beta-Si3N4, boron at the silicon position neighboring a nitrogen-site vacancy (B_{Si}–V_{N}), charge +1, spin 1/2, on the N site with 3 Si at a mean 1.73 Å, about Cs symmetry, nucleus: N with 3 Si at 1.70 to 1.76 Å, 1.7 Å from the atom with the most spin
functional: HSE06 hybrid DFT
remark: this charge is never the stable one
local p-channel spin population (PAW-sphere projection): 0.022 electrons

Co(CO)3(NO) adsorbed on bare CoSi2(111), ending in a Si-Co-Si trilayer, coverage 0.91 per nm², reacted: split into CoC2NO3 (on Co and Si) and CO (on Co), 1 Co-C bond opened
functional: rev-vdW-DF2
remark: not checked against measurements; other products may be lower
adsorption energy of the reacted state relative to the gas-phase molecule (negative if exothermic): -2.05 eV

beta-Ga2O3 [C2/m], Te on O's site, on the O site with 3 Ga neighbours at a mean 1.91 Å, net spin 0 μB at charge +2 and 1 μB at charge +1
functional: r2SCAN meta-GGA
remark: a lower electronic state was found; one charge is never the lowest (negative U); such values missed their lab check
E(q = +2, R_eq of q = +1) − E(q = +2, R_eq of q = +2): 1.44 eV
Huang–Rhys factor in charge state +2, starting from the geometry of charge state +1: 34
accepting-mode phonon energy ħΩ for charge state +2, along the +2/+1 configuration coordinate: 38 meV
accepting-mode phonon energy ħΩ for charge state +1, along the +2/+1 configuration coordinate: 31 meV

cubic Mo3Si [Pm-3n], hydrogen at an interstitial site (H_{i})
functional: PBEsol + defect scattering theory
remark: not checked against measurements
Δρ_0/c in the dilute limit: 1.13 μΩ cm per at.%